Crystal & Case & Method & Remark & Result \\
\hline
the fcc Ir(111) / about 10 Å of melt-quenched TiN / fcc Ir(111) junction & the lowest in energy of 3 small samples, listed from the bottom up, close-packed rows parallel, the two leads aligned & PBEsol with spin–orbit coupling + Landauer transport & the same calculation in r2SCAN missed its lab check on sharp joins of pure metals; a learned potential made the glass; the film is partly ordered & Sharvin-corrected specific resistance 4.52 fΩ m²; mean electron reflection probability 89.1 %; Landauer conductance per unit area 0.1970 ×10¹⁵ S/m² \\
the gas-phase dissociative electron attachment e⁻ + Te(iPr)2 → Te(iPr)⁻ + iPr & - & PBE0-D3(BJ)//ωB97X-D3(BJ) & not checked against measurements & thermochemical threshold at 0 K 0.28 eV \\